Computed values

C–O bond scission in cyclo[CH(O)CHCHCHCH]* to give C5H5* and O* on Ru(0001) / RPBE//rev-vdW-DF2 / E_a from the adsorbed reactant 0.38 eV
reaction Ru(CH3C(O)CC(CH3)O)(acac)* → Ru(acac)* + CH3C(O)CC(CH3)O* on Ru/Si-terminated CsCl-type RuSi(110), acac: acetylacetonate / rev-vdW-DF2 (remark: this method missed its lab check; the saddle has no imaginary mode on a rigid slab) / E_a from the adsorbed reactant 1.06 eV
decomposition of adsorbed Mo(NH)F to adsorbed MoF and NH over the Mo/N-terminated (001) surface of β-Mo₂N / RPBE//rev-vdW-DF2 (remark: the barrier may be far too high, as the path may not begin at the reactant's lowest pose) / E_a from the adsorbed reactant 1.16 eV
the reaction SiHBr2* → SiBr2* + H* on Si-terminated TiSi(210) (axes b < c < a) / RPBE//rev-vdW-DF2 / E_a from the adsorbed reactant 0.46 eV